DFT results

According to DD-r2SCANH with spin-orbit coupling, Pb2CdS3 (space group C2/m) has a lowest direct band-to-band transition energy minus band gap in DD-r2SCANH of 0.33 eV.